{"compound": "MoO2Cl2 adsorbed on the silicon-terminated (112) face of tetragonal MoSi2 already covered with 4.8 chlorine atoms per square nanometer", "system": "1.24 nm² cell", "method": "RPBE//rev-vdW-DF2", "remark": "the same calculation in rev-vdW-DF2 missed its lab check on clean surfaces; the surface itself rearranges; the layer rearranges into a higher form than its reference, and a lower one may exist; an adsorbed state may be short-lived", "E_ads − E_ads(clean surface), positive if weaker [eV]": 1.67}
{"compound": "acac adsorbed on Al-terminated θ-CuAl2(001) precovered with 10.9 Al per nm²", "system": "1.83 nm² cell, acac: acetylacetonate", "method": "RPBE//rev-vdW-DF2", "remark": "the same calculation in rev-vdW-DF2 missed its lab check on clean surfaces; the surface itself rearranges; the layer rearranges into a higher form than its reference, and a lower one may exist; the clean surface's cell may differ in width", "E_ads − E_ads(clean surface), positive if weaker [eV]": 0.51}
{"compound": "adsorbed CH3CH2OH on Ru(0001) with preadsorbed CH2CHCH2 at 2.9 per nm²", "system": "1.02 nm² cell", "method": "RPBE//rev-vdW-DF2", "remark": "the same calculation in rev-vdW-DF2 missed its lab check on clean surfaces; it binds differently on the clean surface", "E_ads − E_ads(clean surface), positive if weaker [eV]": 0.35}
{"compound": "Si3H8 adsorbed on the F-precovered Si-terminated C54-TiSi2(111) surface (15.4 F/nm²)", "system": "1.36 nm² cell", "method": "optB88-vdW//rev-vdW-DF2", "remark": "the same calculation in rev-vdW-DF2 missed its lab check on clean surfaces; the surface itself rearranges; the layer rearranges into a lower form than its reference; an adsorbed state may be short-lived; it may split as it lands; the layer has a lower arrangement that the search missed; may include a further rebuilding of the surface; it binds differently on the clean surface", "E_ads − E_ads(clean surface), positive if weaker [eV]": 0.24}
{"compound": "Al(CH3)2Cl adsorbed on Al/Sc-terminated Al3Sc(111) precovered with 3.0 (Cp) per nm²", "system": "2.03 nm² cell", "method": "rev-vdW-DF2", "remark": "this method missed its lab check on clean surfaces; the surface itself rearranges; an adsorbed state may be short-lived; may include a further rebuilding of the surface; the clean surface's cell may differ in width", "E_ads − E_ads(clean surface), positive if weaker [eV]": 0.54}
{"compound": "adsorbed Ti(CH3)Cl3 on the aluminum-terminated (110) surface of Al3Ti already bearing 7.1 CH3 per square nanometer", "system": "1.4 nm² cell", "method": "r²SCAN+rVV10//rev-vdW-DF2", "remark": "the same calculation in rev-vdW-DF2 missed its lab check on clean surfaces; an adsorbed state may be short-lived; the layer has a lower arrangement that the search missed; the search may have missed a lower arrangement of the layer; the layer is metastable; it binds differently on the clean surface", "E_ads − E_ads(clean surface), positive if weaker [eV]": 1.96}
{"compound": "NbF5* on NbSi2(10-12) (Si-terminated) with 9.8 H per nm² pre-adsorbed", "system": "1.53 nm² cell", "method": "RPBE//rev-vdW-DF2", "remark": "the same calculation in rev-vdW-DF2 missed its lab check on clean surfaces; it may split as it lands; a ligand has nearly left the adsorbed molecule; it binds differently on the clean surface", "E_ads − E_ads(clean surface), positive if weaker [eV]": -0.64}
{"compound": "TaCl5* on Al3Ta(110) (Al-terminated) with 7.2 Cl per nm² pre-adsorbed", "system": "1.4 nm² cell", "method": "RPBE//rev-vdW-DF2", "remark": "the same calculation in rev-vdW-DF2 missed its lab check on clean surfaces; the surface itself rearranges; the layer rearranges into a lower form than its reference; may include a further rebuilding of the surface; it binds differently on the clean surface", "E_ads − E_ads(clean surface), positive if weaker [eV]": 1.23}
{"compound": "SiH3SiHSiH3 adsorbate on Ni/Si-terminated NiSi(111) with a preadsorbed dmap density of 1.9 nm⁻²", "system": "1.54 nm² cell, dmap: 1-dimethylamino-2-propoxide", "method": "optB88-vdW//rev-vdW-DF2", "remark": "the same calculation in rev-vdW-DF2 missed its lab check on clean surfaces; the layer has a lower arrangement that the search missed; the clean surface's cell may differ in width", "E_ads − E_ads(clean surface), positive if weaker [eV]": 0.29}
{"compound": "MoH2Cp2 adsorbed on Mo(321) precovered with 10.8 NH per nm²", "system": "1.67 nm² cell", "method": "r²SCAN+rVV10//rev-vdW-DF2", "remark": "the same calculation in rev-vdW-DF2 missed its lab check on clean surfaces; a pose with a barely broken bond is lower; an adsorbed state may be short-lived; an adsorbate's ring lies on the surface, and has nearly left its metal; it may split as it lands; it binds differently on the clean surface", "E_ads − E_ads(clean surface), positive if weaker [eV]": 4.46}
{"compound": "SiHI2 adsorbed on Si-terminated MnP-type RhSi(011) (axes b < a < c) precovered with 4.4 CH2CHCH2 per nm²", "system": "1.58 nm² cell", "method": "RPBE//rev-vdW-DF2", "remark": "the same calculation in rev-vdW-DF2 missed its lab check on clean surfaces; the layer rearranges into a higher form than its reference, and a lower one may exist; an adsorbed state may be short-lived", "E_ads − E_ads(clean surface), positive if weaker [eV]": 1.67}
{"compound": "SiHI2 on Co/Si-terminated CoSi(100) + 3.2 Me-amd/nm² precoverage", "system": "1.56 nm² cell, Me-amd: N,N'-dimethylacetamidinate", "method": "rev-vdW-DF2", "remark": "this method missed its lab check on clean surfaces; the layer has a lower arrangement that the search missed; the clean surface's cell may differ in width", "E_ads − E_ads(clean surface), positive if weaker [eV]": 1.38}
{"compound": "HCO on Cp-precovered Rh(211) (1.7 Cp/nm²)", "system": "1.78 nm² cell", "method": "r²SCAN+rVV10//rev-vdW-DF2", "remark": "the same calculation in rev-vdW-DF2 missed its lab check on clean surfaces; the search may have missed a lower arrangement of the layer; the slab's lower magnetic state isn't used; the clean surface's cell may differ in width", "E_ads − E_ads(clean surface), positive if weaker [eV]": 0.13}
{"compound": "PtCl2(CO)2 adsorbed on Si-terminated PtSi(011) (axes b < a < c) precovered with 3.8 CH3 per nm²", "system": "1.58 nm² cell", "method": "RPBE//rev-vdW-DF2", "remark": "the same calculation in rev-vdW-DF2 missed its lab check on clean surfaces; the layer rearranges into a higher form than its reference, and a lower one may exist; an adsorbed state may be short-lived; it may split as it lands; a pose with a barely broken bond is lower", "E_ads − E_ads(clean surface), positive if weaker [eV]": 1.71}
{"compound": "adsorbed Ir(CH2CHCH2)(CO)3 on Ir(111) with preadsorbed CO at 5.6 per nm²", "system": "1.61 nm² cell", "method": "rev-vdW-DF2", "remark": "this method missed its lab check on clean surfaces; a bond is so stretched that an adsorbate may be little more than its pieces; a ligand is bound by another atom than usual; an adsorbed state may be short-lived; it may split as it lands", "E_ads − E_ads(clean surface), positive if weaker [eV]": 0.66}
{"compound": "Al(C2H5)3/RuAl(100) (Al-terminated) with 2.5 EtCp/nm² preadsorbed", "system": "1.61 nm² cell", "method": "optB88-vdW//rev-vdW-DF2", "remark": "the same calculation in rev-vdW-DF2 missed its lab check on clean surfaces; the clean surface's cell may differ in width; it binds differently on the clean surface", "E_ads − E_ads(clean surface), positive if weaker [eV]": 0.68}
{"compound": "WOCl4 adsorbed on the silicon-terminated (112) face of tetragonal WSi2 already covered with 7.2 hydrogen atoms per square nanometer", "system": "1.24 nm² cell", "method": "r²SCAN+rVV10//rev-vdW-DF2", "remark": "the same calculation in rev-vdW-DF2 missed its lab check on clean surfaces; the layer rearranges into a higher form than its reference, and a lower one may exist; an adsorbed state may be short-lived", "E_ads − E_ads(clean surface), positive if weaker [eV]": 0.68}
{"compound": "SiH3SiH2* on Si-terminated IrSi(011) (b < a < c) at a preadsorbed Cl coverage of 8.9 nm⁻²", "system": "1.57 nm² cell", "method": "RPBE//rev-vdW-DF2", "remark": "the same calculation in rev-vdW-DF2 missed its lab check on clean surfaces; an adsorbate has partly split", "E_ads − E_ads(clean surface), positive if weaker [eV]": 1.34}
{"compound": "SiH3SiH2SiH2* on Mo3Si(110) (Si-terminated) with 5.9 I per nm² pre-adsorbed", "system": "1.35 nm² cell", "method": "RPBE//rev-vdW-DF2", "remark": "the same calculation in rev-vdW-DF2 missed its lab check on clean surfaces; an adsorbate has partly split", "E_ads − E_ads(clean surface), positive if weaker [eV]": 2.42}
{"compound": "Al(CH3)2Cl on Al/Rh-terminated RhAl(110) with 7.9 preadsorbed CH3 per nm²", "system": "1.01 nm² cell", "method": "optB88-vdW//rev-vdW-DF2", "remark": "the same calculation in rev-vdW-DF2 missed its lab check on clean surfaces; it binds differently on the clean surface", "E_ads − E_ads(clean surface), positive if weaker [eV]": 0.86}
{"compound": "SiH3SiH2SiH2/CoSi2(111) (Si-terminated) with 3.4 EtCp/nm² preadsorbed", "system": "1.49 nm² cell", "method": "optB88-vdW//rev-vdW-DF2", "remark": "the same calculation in rev-vdW-DF2 missed its lab check on clean surfaces; a pose with a barely broken bond is lower; an adsorbed state may be short-lived; the layer has a lower arrangement that the search missed; the clean surface was searched harder than the layer; the clean surface's cell may differ in width", "E_ads − E_ads(clean surface), positive if weaker [eV]": 1.28}
{"compound": "Si2H6 adsorbed on Si-terminated TaSi2(10-12) precovered with 7.9 Br per nm²", "system": "1.53 nm² cell", "method": "rev-vdW-DF2", "remark": "this method missed its lab check on clean surfaces; the surface itself rearranges; it may split as it lands; an adsorbate has partly split; the layer has a lower arrangement that the search missed; may include a further rebuilding of the surface; it binds differently on the clean surface", "E_ads − E_ads(clean surface), positive if weaker [eV]": 1.10}
{"compound": "SiH3Cl* on NiSi2(111) (Si-terminated) with 15.6 Ni per nm² pre-adsorbed", "system": "1.15 nm² cell", "method": "RPBE//rev-vdW-DF2", "remark": "the same calculation in rev-vdW-DF2 missed its lab check on clean surfaces; it binds differently on the clean surface", "E_ads − E_ads(clean surface), positive if weaker [eV]": -1.03}